Calculations on MoSi2(s) formation via Mo(CO)6(g) + 8 SiHCl3(g) → MoSi2(s) + 6 SiCl4(g) + 6 CO(g) + 4 H2(g) with ωB97M-V with measured sublimation enthalpies and rev-vdW-DF2's formation energy of the solid (remark: this method missed its lab check) yield a reaction enthalpy at 298 K of 0.73 eV.